Computed values

r²SCAN run on AgNa2Cl3 in P-3m1, No. 164 finished: bulk modulus = 34 GPa
MACE-MPA-0 (machine-learned potential) run on Sr3PbO4 in Pm-3m (remark: without LO-TO splitting) finished: highest zone-center phonon = 260 cm-1
r²SCAN run on Ru4Cu5Al3 in P3m1, No. 156 finished: density = 8.643 g/cm³, mean distance to the nearest neighbour = 2.495 Å, lattice constant a = 4.165 Å, lattice constant c = 10.27 Å, mean distance from the Ru site to its first shell of neighbours = 2.713 Å
r²SCAN run on Sc2AlGaN4 in Pm, No. 6 finished: hole mass (harmonic mean over directions) = 1.648 m_e
GGA-PBEsol run on CmO2 in Fm-3m, -1.5% biaxial strain in the (111) plane, other dimensions held (remark: doubtful) finished: density of states within about 0.2 eV of the Fermi level = 0.679 states/eV per atom, mean Fermi velocity = 1.911 10⁵ m/s, spin polarisation near the Fermi level = 100 %
HSE run on Ga4Si2TeSe in I-4, No. 82, at p = 1 GPa finished: lattice constant a = 5.773 Å, lattice constant c = 11.61 Å, density = 4.650 g/cm³, mean distance to the nearest neighbour = 2.445 Å, shortest distance from Si to its first shell of neighbours = 2.379 Å, longest distance from Si to its first shell of neighbours = 2.398 Å
TM run on HfTiVTe6 in P3m1, No. 156 finished: magnetic moment = 0.14 μB/atom
PET-OMAD-S (machine-learned potential) run on Hf3Zr2RuN6 in P3m1, No. 156 (remark: without LO-TO splitting) finished: highest zone-center phonon = 637 cm-1
r²SCAN run on PbMg2ZnSe4 in Pm finished: formation energy = -1.02 eV/atom
PET-OMat-S+D3(BJ) (machine-learned potential) run on ZnBi2S4 in P-3m1, No. 164 finished: lowest optical phonon at the zone centre (negative if imaginary) = -28.55 cm⁻¹
WC run on yttrium diselenide in P4/nmm, No. 129 finished: density of states within about 0.2 eV of the Fermi level = 0.160 states/eV per atom
r²SCAN run on Ta4NbW5 in P4/mmm, No. 123 finished: formation energy = -0.09 eV/atom
r2SCAN+D3(BJ)-ATM run on C14H14Br2N2OZn in P-1, No. 2 finished: formation energy = -0.23 eV/atom
r²SCAN run on Nb4O5 in P4_2/nmc, No. 137, biaxially strained by +2.4% in the (100) plane, cell otherwise fixed finished: density of states within about 0.4 eV of the Fermi level = 0.343 states/eV per atom, energy relative to the unstrained cell = 21.99 meV/atom, mean in-plane stress, positive in tension = 12.15 GPa
HISS+SOC run on cesium uranate in I4/mmm, No. 139 finished: computed band gap = 3.88 eV
HSE run on Sc6CuAuAl4 in I4/mmm finished: volume = 19.0 Å³/atom
r²SCAN run on Na2InH5 in P4/mmm, No. 123 finished: volume = 14.7 Å³/atom
GGA-PBEsol run on CuAg3Si2Se6 in P1, No. 1, at p = 4 GPa finished: volume = 20.9 Å³/atom
GAM run on Mo4CrSi3 in I4/mcm, No. 140, biaxially strained by +1% in the (100) plane, cell otherwise fixed finished: density of states within about 0.4 eV of the Fermi level = 0.754 states/eV per atom
PET-OMAD-S (machine-learned potential) run on La2Cu2PbSn in P-6m2, No. 187, (0001) biaxial strain, ε = +1.6% (remark: doubtful: it relaxed to a cell whose proportions differ from the given one's by over 8%) finished: volume = 24.4 Å³/atom
PET-OMAD-S (machine-learned potential) run on V2MoO8 in Cmm2, No. 35, (010) biaxial strain, ε = +2% finished: energy relative to the unstrained cell = 4.857 meV/atom, mean in-plane stress, positive in tension = 2.931 GPa
HSE run on Mg2SnSiN4 in I-42m finished: lattice constant a = 4.498 Å, lattice constant c = 9.480 Å, density = 4.353 g/cm³, mean distance to the nearest neighbour = 1.877 Å, shortest distance from N to its first shell of neighbours = 1.763 Å, longest distance from N to its first shell of neighbours = 1.763 Å
TASK run on CoNb2O6 in C2/m finished: largest spin moment on one atom = 2.747 μB
PBE0 run on RbPbBi in P6_3mc, No. 186, (11-20) biaxial strain, ε = +3% finished: computed smallest direct gap = 1.079 eV